Simulation summary

crystal; system; functional; remark; result
a-InGaZnO4 obtained at a quenching rate of 270 K ps⁻¹; "In atom (bonded to 6 O; 2.79 Å from the defect) at interstitial H (charge +1; as a hydroxyl; nearest metals In at 2.7 Å, Zn at 2.8 Å, In at 2.8 Å, In at 3.1 Å and In at 3.1 Å)"; LAK on r2SCAN geometries; "such values missed their lab check, which had only other elements; a learned potential made the glass; includes a lasting rearrangement of the glass"; quadrupole coupling C_Q of ¹¹⁵In -141 MHz
a-InGaO (In:Ga = 3:1); "In atom (bonded to 6 O; 3.79 Å from the defect) at interstitial H (charge +1; as a hydroxyl; nearest metals In at 2.4 Å, Ga at 2.7 Å, In at 2.7 Å, In at 2.8 Å and In at 2.9 Å)"; LAK on r2SCAN geometries; "such values missed their lab check, which had only other elements; a learned potential made the glass"; quadrupole coupling C_Q of ¹¹⁵In 148 MHz
a-InZnO (In:Zn = 1:1); In atom (bonded to 5 O at 2.06 to 2.21 Å) (the higher in coupling of 2 such), defect-free, melt-quenched sample 2; r²SCAN; "such values missed their lab check, which had only other elements; a learned potential made the glass"; "quadrupole coupling C_Q of ¹¹⁵In 256 MHz; field-gradient asymmetry η 0.48"
a-InGaO (In:Ga = 1:1); In atom (bonded to 5 O at 2.09 to 2.23 Å), defect-free, melt-quenched sample 3; r2SCAN with semicore states; "such values missed their lab check, which had only other elements; a learned potential made the glass"; quadrupole coupling C_Q of ¹¹⁵In 232 MHz